## tetragonal HfZrTa2S8 in P422, tetragonal
PET-MAD-S 1.6 (machine-learned potential) results
lowest optical phonon at the zone centre (negative if imaginary): -68.07 cm⁻¹

## monoclinic CuSbS2O8 in Pm, monoclinic
MACE-MPA-0 (machine-learned potential) results
formation energy: -1.33 eV/atom

## triclinic TaNbSe5 in P1, triclinic
r2SCAN results
volume: 26.9 Å³/atom

## marcasite-type RuAs2 in Pnnm
PBE results
mean electron effective mass: 0.73 m_e

## rock-salt ZrC in Fm-3m, cubic
LDA results
remark: doubtful
elastic constant C11: 522.0 GPa
Poisson's ratio (Hill average): 0.211
longitudinal speed of sound in a polycrystal: 8.404 km/s
lab value: C11 470 GPa (rock salt (B1)), Poisson's ratio 0.196 (cubic, polycrystal, 293 K), longitudinal speed of sound 8.24 km/s (298 K)

## cubic Na2AuScF6 in Fm-3m, cubic
PBEsol results
remark: without LO-TO splitting
highest zone-center phonon frequency: 554 cm-1

## hexagonal MoWS2Se2 in P-6m2, hexagonal
GFN1-xTB (tight binding) results
volume: 18.2 Å³/atom

## monoclinic Li2NiTiS4 in P2/m, monoclinic, -2% uniaxial strain along [001]
PET-OMat-S (machine-learned potential) results
volume: 15.7 Å³/atom

## Bi3AsSe6, 2D sheet, +4.8% uniaxial strain along a shortest lattice vector
PBE results
lattice constant a: 4.278 Å
lattice constant b: 7.037 Å
mean distance to the nearest neighbour: 2.802 Å
height between the outermost atoms: 6.883 Å
shortest distance from As to its first shell of neighbours: 2.482 Å
longest distance from As to its first shell of neighbours: 3.175 Å

## rhombohedral SbBr3 in R-3, rhombohedral
HSE06@PBE results
calculated smallest direct gap: 3.013 eV

## tetragonal CsRbPb2F6 in P4/mmm, tetragonal
PBE+D3(BJ) results
remark: doubtful: it includes the strain energy of another functional's geometry
formation energy: -2.57 eV/atom

## cubic CaZrO3, at 1.5 GPa
r2SCAN results
remark: without LO-TO splitting
highest zone-center phonon frequency: 624 cm-1

## In2As4N3Sb3 in P3m1
rVV10 results
density of states within about 0.4 eV of the Fermi level: 0.445 states/eV per atom

## tetrarooseveltite (BiAsO4), +2% biaxial strain in the (001) plane, other dimensions held
PBE results
hole mass (harmonic mean over directions): 1.155 m_e
energy relative to the unstrained cell: 9.071 meV/atom
mean in-plane stress, positive in tension: 5.693 GPa

## tetragonal La2NiSiS6 in P4/mmm, tetragonal, at 10 GPa
PBEsol results
change in volume: -8.016 %

## monoclinic Au7Cu in C2/m, monoclinic, +2% biaxial strain in the (100) plane
MACE-MPA-0 (machine-learned potential) results
energy relative to the unstrained cell: 5.145 meV/atom
mean in-plane stress, positive in tension: 2.232 GPa